Calculated properties

Y2Mn2GaSi [P4mm], transition: Néel; PBE linear response; Weiss constant θ from linear-response J_ij: 535 K
TiFeCo2 [Fm-3m], transition: Curie; PBE linear response; Weiss constant θ from linear-response J_ij: 1187 K; magnon bandwidth from linear-response theory: 780 meV; linear-response spin-wave stiffness constant: 506 meV Å²